Computed values

ErSi/Si(001) interface, with P segregated at the interface / r²SCAN / interface energy: 0.78 J/m²
V₃Sb/Si(110) interface / r²SCAN / interface energy: 0.43 J/m²
Na/InAlAs₂(110) interface / r²SCAN / interface energy: -0.75 J/m²
Lu/CdS(0001) interface / r²SCAN / interface energy: -4.39 J/m²
TiRh3 on InP(001) / r²SCAN / interface energy: -0.22 J/m²
Pd2Ga on AlN(000-1) / r²SCAN / interface energy: 2.16 J/m²
YSi/SiGe(110) interface / r²SCAN / interface energy: 0.71 J/m²
Hf₂Ga₃/GaN(0001̄) interface / r²SCAN / interface energy: 0.53 J/m²